Simulation summary

Compound; Space group; Case; lab value; Functional; Remark; net magnetic moment μ [μB/atom]
TiCo5; F-43m; -; -; PBEsol; -; 1.05
B19 TiAu; Pmma; -; -; PBEsol+SOC; doubtful: the result may owe much to the strain of another method's geometry; 0.42
BaMn₂F₆; P-31m, #162; -; -; PBEsol; -; 1.11
Ba₂PdNiSb₂; P-6m2, #187; +2.4% biaxial strain in (0001), no Poisson relaxation; -; HISS; doubtful: the cells may be in different spin or electronic states, so their differences needn't come from the stated change; 0.19
FeCo₁₀Ni; Pmm2, #25; at 15 gigapascals; -; PBEsol; -; 1.51
Ag₂CrS₂F; P-3m1, #164; tetrahedral spin order; -; PBEsol; -; 0.00
NbCo₃Si₂; P4/mmm, #123; -; -; WC; -; 0.13
Mn₃Sn₂; Pnma, #62; -0.75% (001) biaxial strain; -; PBEsol; -; 1.29
Sc₂CrNi₉; P4/mmm, #123; -; -; BEEF-vdW; -; 0.09
Ba₂CoCuN; P4/mmm, #123; keeping the Ba₂CoAuN lattice; -; PBEsol; doubtful; 0.00
U₂Ni₂In; P4/mbm, #127; +2.4% (001) biaxial strain; -; TASK; -; 0.87
Ta₂Mn₄GeSi; P4/mmm, #123; -; -; PBEsol; -; 0.07
MnCo₂Zn; R-3m, #166; -; -; PBEsol; "not the ground state; doubtful"; 0.00
Heusler MnNi₂Sb; -; -1% uniaxial strain parallel to [001]; unstrained MnNi2Sb (Fm-3m): saturation moment per atom 0.825 μB; LDA; -; 1.01
MnIrPt6; I4/mmm; -1.2% biaxial strain in the (001) plane; -; PBEsol; -; 0.00
TiMnSe₄; C2/m, #12; -; -; optPBE-vdW; -; 0.47
BeMn₃Te₄; P-4m2, #115; ε = +2.25% along [110], all other strain components zero; -; HSE06; -; 0.00
V3TaS2Se4Te2; P3m1; -; -; rev-vdW-DF2; -; 0.19
PtCo₄Ni₃; Pmm2, #25; -; -; PBEsol; -; 1.12
vanadium(IV) oxide; Fm-3m, #225; -; -; PBEsol; -; 0.33
Co₂NiSn; P4/mmm, #123; -; -; HSE06; -; 0.83
wolframite-type nickel(II) molybdate; P2/c, #13; at 5 gigapascals; -; PBEsol; -; 0.33
hcp nickel; -; -1% (10-10) biaxial strain; unstrained Ni (fcc, Fm-3m): saturation moment per atom 0.61 μB (0 K); r2SCAN; -; 0.73
BaVCl6; R-3; spins up-up-down; -; PBEsol; -; 0.04
VPtGa; Cmcm, #63; ε = -4.5% along [010], all other strain components zero; -; r2SCAN; -; 0.00
CrPTe₃; C2/m, #12; +2% (001) biaxial strain; -; HSE06; -; 0.56
FePt₄PdAs; P4/mmm, #123; -; -; LDA; -; 0.00
PuRu; Pm-3m; +2.4% uniaxial strain along [110]; -; LDA; doubtful; 2.12
TaCo; P4/nmm, #129; -; -; HSE06; -; 0.73
Sr₂LuFeO₆; Fm-3m, #225; +2% biaxial strain in (001), no Poisson relaxation; -; r2SCAN; not the ground state; 0.30
BaOsF6; R-3m; -; -; r²SCANh; -; 0.25
TiMnRuAl; F-43m, #216; magnetic configuration: parallel; -; mBEEF; -; 0.54